Within HISS, interstitial O near the a-Al₂O₃/a-SiO₂ interface (2.7 Å deep in the a-Al₂O₃ layer measured from interface 1, with bonds to 1 Al and 1 Si when charged 0, and to 3 Al when charged -2) (remark: one site in one model; includes a wider rearrangement of the stack; the defect moves or rebonds away from this site; not converged with the cell's size; the same calculation in HSE06 missed its lab check) is found to have a thermodynamic charge-state transition energy (0/-2) measured from the valence band top of amorphous Al₂O₃ of 1.85 eV.